DFT results

[r2SCAN+rVV10] rhombohedral Cl18LuNb6 in R-3, No. 148: DOS-weighted average of E − E_VBM over occupied Cl 3p states = -4.39 eV
[r2SCAN+rVV10] monoclinic CdCl8Ga2 in C2/m, No. 12: DOS-weighted average of E − E_VBM over occupied Cl 3p states = -1.44 eV
[r2SCAN+rVV10] rhombohedral BaBr6Ga2 in R3, No. 146: DOS-weighted average of E − E_VBM over occupied Br 4p states = -1.96 eV
[DFT (r2SCAN)] orthorhombic BaNiS3U in Cmcm, No. 63: DOS-weighted average of E − E_VBM over occupied U 5f states = -0.96 eV, sulfur 3p occupation number per atom = 4.7, DOS-weighted average of E − E_VBM over occupied S 3p states = -4.26 eV
[r2SCAN+rVV10] orthorhombic Cs3PaSe4 in Cmmm, No. 65: DOS-weighted average of E − E_VBM over occupied Se 4p states = -1.43 eV
[r2SCAN+rVV10] rhombohedral Br2ITl in R-3m, No. 166: DOS-weighted average of E − E_VBM over occupied Br 4p states = -2.18 eV
[r2SCAN+rVV10] orthorhombic CuGdRaSe3 in Cmcm, No. 63: DOS-weighted average of E − E_VBM over occupied Se 4p states = -2.59 eV
[DFT (r2SCAN)] triclinic GeLa3NiS7 in P1, No. 1: DOS-weighted average of E − E_VBM over occupied Ge 4s states = -10.84 eV, germanium 4p occupation number per atom = 2.1, sulfur 3p occupation number per atom = 4.6, DOS-weighted average of E − E_VBM over occupied S 3p states = -3.17 eV
[r2SCAN+rVV10] monoclinic BaGeMgSe4 in P21/m, No. 11: DOS-weighted average of E − E_VBM over occupied Se 4p states = -2.32 eV
[r2SCAN+U] rhombohedral Br6CsNp in R-3m, No. 166: DOS-weighted average of E − E_VBM over occupied Br 4p states = -1.46 eV
[r2SCAN+rVV10] Rb2AuTaS4 in Fddd: DOS-weighted average of E − E_VBM over occupied S 3p states = -2.75 eV
[r2SCAN+rVV10] trigonal AgBr6CeK in P-31c, No. 163: DOS-weighted average of E − E_VBM over occupied Ce 4f states = -1.29 eV, bromine 4p occupation number per atom = 5.4, DOS-weighted average of E − E_VBM over occupied Br 4p states = -1.91 eV
[r2SCAN+U] K2NaCeCl6 in P21/c: DOS-weighted average of E − E_VBM over occupied Cl 3p states = -2.97 eV
[r2SCAN+U] monoclinic Cl6CsNpRb2 in P21/c, No. 14: DOS-weighted average of E − E_VBM over occupied Np 5f states = -0.26 eV, chlorine 3p occupation number per atom = 5.6, DOS-weighted average of E − E_VBM over occupied Cl 3p states = -3.06 eV
[DFT (r2SCAN)] triclinic FeGa2S3Se in P1, No. 1: DOS-weighted average of E − E_VBM over occupied Se 4p states = -3.13 eV, sulfur 3p occupation number per atom = 4.7, DOS-weighted average of E − E_VBM over occupied S 3p states = -3.59 eV
[r2SCAN+rVV10] monoclinic Ag2SSe2Te in Cc, No. 9: DOS-weighted average of E − E_VBM over occupied Se 4p states = -3.08 eV, sulfur 3p occupation number per atom = 4.7, DOS-weighted average of E − E_VBM over occupied S 3p states = -3.40 eV